Computed values

formula & symmetry & functional & bulk modulus B [GPa] \\
\hline
V3Rh2Pt & P4/mmm & SevenNet-0 (machine-learned potential) & 240 \\